First-principles data

DFT (r2SCAN) run on Ba4Pt8AsP3 in C222 finished: density = 8.908 g/cm³, average nearest-neighbor distance = 2.588 Å, cell parameter a = 7.423 Å, b-axis lattice constant = 15.42 Å, c = 7.417 Å, average nearest-neighbor distance around P (CN = 4) = 2.300 Å
DFT (r2SCAN) run on Ti4Rh2Pt2Cu3AgAl4 in I-42m finished: density = 8.608 g/cm³, average nearest-neighbor distance = 2.633 Å, cell parameter a = 6.129 Å, c = 12.26 Å, average nearest-neighbor distance around Cu (CN = 8) = 2.641 Å, average nearest-neighbor distance around Ag (CN = 8) = 2.694 Å
DFT (PBEsol) run on Hg2CdZnTe4 in Cm, no. 8 finished: density = 6.877 g/cm³, average nearest-neighbor distance = 2.738 Å, cell parameter a = 30.73 Å, b-axis lattice constant = 4.517 Å, c = 7.837 Å, cell angle beta (conventional cell) = 104.7 °
DFT (r2SCAN) run on Ru2Nb2CN in Imma, no. 74 finished: density = 9.458 g/cm³, average nearest-neighbor distance = 2.081 Å, cell parameter a = 4.320 Å, b-axis lattice constant = 4.323 Å, c = 15.57 Å, average nearest-neighbor distance around N (CN = 6) = 2.168 Å
DFT (r2SCAN) run on GaAlGe4Sb2 in I-4, no. 82 finished: density = 4.992 g/cm³, average nearest-neighbor distance = 2.524 Å, cell parameter a = 5.930 Å, c = 11.94 Å, average nearest-neighbor distance around Ga (CN = 4) = 2.472 Å, average nearest-neighbor distance around Al (CN = 4) = 2.495 Å
DFT (r2SCAN) run on Ag2MgSiTe2S2 in C2, no. 5 finished: density = 4.697 g/cm³, average nearest-neighbor distance = 2.387 Å, cell parameter a = 13.36 Å, b-axis lattice constant = 5.871 Å, c = 5.811 Å, cell angle beta (conventional cell) = 114.3 °
r2SCAN+rVV10 run on Ge2SbTeSe2 in Pm finished: density = 5.574 g/cm³, average nearest-neighbor distance = 2.591 Å, cell parameter a = 8.170 Å, b-axis lattice constant = 3.806 Å, c = 10.59 Å, cell angle beta (conventional cell) = 90.89 °
DFT (PBEsol) run on SnPd5As2 in Immm, no. 71 finished: density = 10.03 g/cm³, average nearest-neighbor distance = 2.510 Å, cell parameter a = 3.876 Å, b-axis lattice constant = 5.695 Å, c = 12.02 Å, average nearest-neighbor distance around Pd (CN = 9) = 2.750 Å
DFT (r2SCAN) run on In8Cu2Li2AsP3S8 in Pm, no. 6 finished: density = 4.395 g/cm³, average nearest-neighbor distance = 2.436 Å, cell parameter a = 8.166 Å, b-axis lattice constant = 4.076 Å, c = 16.84 Å, cell angle beta (conventional cell) = 90.01 °
hybrid DFT (HSE06) run on RbLiSnBrCl5 in P1 finished: density = 2.750 g/cm³, average nearest-neighbor distance = 2.572 Å, cell parameter a = 6.555 Å, b-axis lattice constant = 6.664 Å, c = 7.416 Å, average nearest-neighbor distance around Cl (CN = 2) = 2.512 Å
r2SCAN+D3(BJ) run on IrAgCuBr6 in R3, no. 146 finished: density = 6.199 g/cm³, average nearest-neighbor distance = 2.538 Å, cell parameter a = 6.617 Å, c = 17.87 Å, average nearest-neighbor distance around Ag (CN = 6) = 2.797 Å, average nearest-neighbor distance around Cu (CN = 6) = 2.620 Å
DFT (PBEsol) run on Pt3PdCo4 in Cm, no. 8 finished: density = 14.94 g/cm³, average nearest-neighbor distance = 2.467 Å, cell parameter a = 5.302 Å, b-axis lattice constant = 8.022 Å, c = 5.023 Å, cell angle beta (conventional cell) = 105.3 °